When InAlSb₂ (P4̄m2) ((001) plane strained biaxially by -2.25%) is calculated with RPBE+D3, the computed E_g (direct) is 0.519 eV. When In3GaAl2N6 (Cm) (-2.4% biaxial strain in the (001) plane) is calculated with DFT-PBEsol, the lattice constant a is 11.94 Å, the unit-cell edge length b is 3.238 Å, the lattice parameter c is 8.087 Å, the ρ_calc is 6.054 g/cm³, the nearest-neighbor distance averaged over all atoms is 1.966 Å and the shortest In nearest-neighbour distance is 2.066 Å. We ran PET-OMat-S (machine-learned potential) on K2PtH4 (I4/mmm) (-0.8% uniaxial strain along [100]) and found that its mean atomic volume is 18.6 Å³ per atom. When Hf₂ZrNbO₈ (Pmm2) ((010) plane strained biaxially by -1.2%) is calculated with DFT (LDA), the lattice constant a is 3.484 Å, the unit-cell edge length b is 3.560 Å, the lattice parameter c is 9.955 Å, the ρ_calc is 8.999 g/cm³, the nearest-neighbor distance averaged over all atoms is 2.045 Å and the shortest Hf nearest-neighbour distance is 2.044 Å. We ran SevenNet-l3i5 (machine-learned potential) on IrCu2Al (Cmmm) and found that its mean atomic volume is 13.4 Å³ per atom. When InSbNi₂O₆ (R3) is calculated with CHGNet 0.3.0 (machine-learned potential), the mean atomic volume is 11.5 Å³ per atom. When InAl2GaP3Sb (P1) is calculated with SevenNet-l3i5 (machine-learned potential), the mean atomic volume is 24.4 Å³ per atom. When Si₅GeN₈ (Cc) ((001) plane strained biaxially by -1%) is calculated with DFT-r2SCAN, the average electron effective mass is 0.51 m_e.